First-principles data

- monoclinic Pb2(SeO4)F2 (C2/c, monoclinic): HSE06 calculated band-gap energy 4.66 eV